Rb₂NaMnO₄ (P2₁/m), (010) slab, t_film = 11.9 Å
functional: HSEsol
largest atomic spin magnetic moment: 1.632 μB

Rh8Ni (I4/mmm), (001) surface, 5.6 Å film
functional: HSE06
E_vac − EF: 5.0 eV